Formula  Space group  Method  B0 [GPa]
intermetallic Ta₅Rh  Cmmm  PET-OMat-S (machine-learned potential)  203